Simulation summary

compound & case & functional & remark & IE_v [eV] & adiabatic ionization energy (AIE) [eV] & AEA [eV] & anion VDE [eV] \\
\hline
gaseous Sb(iPr)Cl2 & name: dichloro(isopropyl)antimony & B2GP-PLYP-D3(BJ)//ωB97X-D3(BJ) & not checked against measurements & 9.17 & 8.71 & 1.56 & 3.22 \\